First-principles data

PBEsol on rescaled r²SCAN geometries predicts that diffusion of interstitial I in TiAlN$_{2}$ (No. 141) (in its equilibrium configuration I kicks out a host N atom and occupies its site) (remark: not checked against measurements; the small cell strains the interstitial, raising its energy; the small cell strains the saddle, raising its energy; a lower path may have been missed; reaching this path from the most stable site may cost more; by separate channels that join only at a higher energy) has an E$_{m}$ in the (001) plane (w/o ZPE) of 3.95 eV and a diffusion barrier in the (001) plane with r2SCAN zero-point correction of 3.94 eV.